Simulation summary

tetragonal AuInS2 [#122] was studied in PET-OMAD-S (machine-learned potential), where its atomic volume equals 23.7 A^3/atom.
Within DFT (PBEsol), trigonal La3Sb2Te [#164] is found to have a bulk modulus of 59 GPa.
cubic RbGaH4 [#216] was studied in DFT (PBEsol), where its lowest zone-center optical phonon frequency (negative if imaginary) equals 80.25 1/cm, its mean high-frequency relative permittivity equals 2.827, its mean long-wavelength refractive index equals 1.681 and its birefringence (ne − no) equals 0.000.
trigonal Hf3S3Se2Te [#156] was studied in optPBE-vdW, where its heat of formation equals -1.47 eV per atom.
Within HSEsol, trigonal barium disilicide [#164] (+1.5% equibiaxial strain in (10-10)) is found to have a density of states within about 0.2 eV of the Fermi energy of 0.211 states/eV per atom, a Fermi-surface average of vF of 6.073 10⁵ m/s, an E_strain of 3.968 meV/atom and a direction-averaged in-plane stress σip (positive for tension) of 1.669 GPa.
Within r2SCAN meta-GGA, orthorhombic Ta2NbWRu2 [#65] (pressurized to 5 GPa) is found to have a lowest zone-center optical phonon frequency (negative if imaginary) of 104.4 1/cm.
Within MACE-MPA-0+D3(BJ) (machine-learned potential), tetragonal Ga2GeSe [#122] (pressurized to 8 GPa) is found to have an atomic volume of 21.3 A^3/atom.
Within r2SCAN meta-GGA, tetragonal Mn3Co4Pb [#139] is found to have a total magnetic moment per atom of 1.68 μ_B/atom.
Within BEEF-vdW, tetragonal ordered Ga0.2Al0.8P [#82] (-1.6% equibiaxial strain in (001)) is found to have an E_strain of 4.590 meV/atom and a direction-averaged in-plane stress σip (positive for tension) of -2.213 GPa.
orthorhombic ScAg [#63] was studied in DFT (PBEsol) (remark: without LO-TO splitting), where its highest Γ-point phonon frequency equals 202 1/cm.
monoclinic CsRbSn2O3 [#5] was studied in r2SCAN meta-GGA, where its atomic volume equals 24.8 A^3/atom.
monoclinic MoPtGe [#11] was studied in DFT (PBEsol), where its bulk modulus equals 207 GPa.